wurtzite magnesium selenide / G0W0 with the Wannier-Mott model (from r²SCAN) (remark: with the Wannier-Mott model standing in for that equation) / theoretical optical gap by G0W0 and the Bethe-Salpeter equation: 4.51 eV; vs expt.: MgSe (zinc blende, F-43m): band gap = 4.05 eV (300 K)
zinc imide in #31 / G0W0 with the Wannier-Mott model (from r²SCAN) (remark: with the binding by the Wannier-Mott model) / theoretical optical gap by G0W0 and the Bethe-Salpeter equation: 2.11 eV
TaLa2LiO6 in #12 / G0W0 with the Bethe-Salpeter equation (from r²SCAN) (remark: estimated for the indirect exciton, with the direct one at 5.74 eV) / theoretical optical gap by G0W0 and the Bethe-Salpeter equation: 5.54 eV
Cs3Si5H in #194 / G0W0 with the Bethe-Salpeter equation (from r²SCAN) (remark: estimated for the indirect exciton, with the direct one at 2.42 eV) / theoretical optical gap by G0W0 and the Bethe-Salpeter equation: 2.33 eV